First-principles data

- Cu(HSO4)2 in P21/c: r²SCAN+U rigidity modulus 18 GPa, elastic modulus 45 GPa
- MnIr2Al4 in Immm: r²SCAN total magnetic moment per atom 0.00 μB per atom
- (102) Mn4Sn3 surface in Pnma: r²SCAN surface energy γ 1.03 J/m2
- Zr8O3N9 in R-3, (0001) surface: r²SCAN surface energy γ 1.27 J/m2
- Zr26N27 in Fm-3m: r²SCAN total magnetic moment per atom 0.00 μB per atom
- Zr3NbP8 in Pm, point defect H_i: r²SCAN binding energy for single-H insertion -1.15 eV, partial atomic volume of a single added H atom 6.4 Å³, net spin moment change of the simulation cell after inserting one hydrogen atom 0.00 μ_B
- (110) Gd2FeN3 surface in Immm: r²SCAN surface energy γ 1.51 J/m2
- cubic perovskite potassium metatantalate: r²SCAN density 7.01 g/cm3, signed distance to the hull of all other phases (positive above) -86 meV per atom, cohesive energy 6.39 eV per atom; vs measured: density = 7.012 g/cm³ (cubic perovskite)
- NiW4S8 in P63mc: r²SCANh calculated minimum direct band gap 1.59 eV, calculated Eg (with SOC) 0.61 eV, density 7.81 g/cm3, signed distance to the hull of all other phases (positive above) 55 meV per atom
- Ca2NiSi3 in P6/mmm: r²SCAN total magnetic moment per atom 0.00 μB per atom
- (111) κ-Co3AlC surface: r²SCAN work function φ 4.98 eV
- NH4Cd2F5 in Pmmn: r²SCAN+rVV10 density 4.62 g/cm3, cohesive energy 3.48 eV per atom